DFT results

Crystal & Case & Functional & Remark & Formation energy of the O-deficient interface from the stoichiometric one, referenced to O$_2$ at 0 K without correction [eV per O removed] \\
\hline
short-circuited CoSi$_2$/o-Hf$_{0.5}$Zr$_{0.5}$O$_2$/CoSi$_2$ heterostructure (polar Pca2_1 phase, Si-terminated electrodes, all layers (001)-oriented) & 8 cation planes thick, ordered alloy, fluorite-type CoSi2 strained to fit the film, abrupt single-domain model, polarization counted from cubic fluorite, with 1 O removed for each outermost cation at its top interface, polarized toward the top interface & PBEsol on r2SCAN+rVV10 geometries & not checked against measurements; the electrode is strained by up to 5.1%; includes any change in the interface's reconstruction & 4.42 \\
shorted FeCAP made of (111)-oriented Pca21 Hf$_{0.5}$Zr$_{0.5}$O$_2$ and Ru(0001) electrodes & 6 cation planes thick, ordered alloy, hcp Ru strained to fit the film, abrupt single-domain model, polarization counted from cubic fluorite, with 1/4 O removed for each outermost cation at its top interface, polarized away from the top interface & r2SCAN+rVV10 & not checked against measurements; includes any change in the interface's reconstruction & 3.85 \\